Within ωB97M-V/SMD//B3LYP-D4 with no outer waters, WO2F4³⁻ (aq) (distorted O_h, 2S+1 = 2) is found to have a lowest Wiberg index of any tungsten–fluorine bond of 0.35, a max. WBI(W–F) of 0.46, a lowest W–oxo Wiberg bond index of 1.36 and a largest Wiberg index of the W–oxido bonds of 1.37.